RPBE//rev-vdW-DF2 gives the reaction Si2H6* → 2 SiH3* on Ni/Si-terminated NiSi(111) precovered with 1.9 acac per nm² (1.54 nm² cell, acac: acetylacetonate) (remark: not checked against measurements) a reaction energy (each species adsorbed separately) of -0.91 eV.

optB88-vdW//rev-vdW-DF2 predicts that the reaction Ir(EtCp)(chd)* + O* → Ir(cyclo[C(CH2CH2)CHCHCHCH])(chd)* + OH* on Ir(100) (chd: 1,3-cyclohexadiene) (remark: this method puts whole depositions too far uphill; an adsorbed state has a lower form, perhaps behind a barrier; an adsorbate's ring lies on the surface, and has nearly left its metal) has a reaction energy (each species adsorbed separately) of -3.94 eV.

r²SCAN+rVV10//rev-vdW-DF2 gives O2* → 2 O* on Cl-precovered Rh(211) (5.6 Cl/nm²) (1.07 nm² cell) (remark: not checked against measurements; an adsorbed state may be short-lived; the slab's lower magnetic state isn't used) a reaction energy (each species adsorbed separately) of -1.99 eV.

rev-vdW-DF2 on r²SCAN+rVV10 geometries predicts that the reaction Si-O + H2 → Si-H + H-O of one molecule with one Si-O bond in low-density amorphous form of SiO2 (at one 1.64 Å bond picked for a low product, with the attacked Si bonded to 4 O, and the leaving O to 2 Si at an angle of 134° to the bond) (remark: the same calculation in r2SCAN+rVV10 missed its lab check on reaction energies; the glass is a bond-switching model) has a reaction energy (from the free gas and the empty glass, negative if favourable) of 0.55 eV.

rev-vdW-DF2//r²SCAN+rVV10 predicts that the reaction WF5* → WF4* + F* (further dissociation; following WF6 → WF5* + F*; the grafted W is bonded to three N of the surface) on bare β-Si3N4(0001) (1.50 nm² cell) (remark: not checked against measurements; the starting surface has a lower form) has a reaction energy of -1.91 eV and a reaction energy (to the product, at the best site found) of -2.07 eV.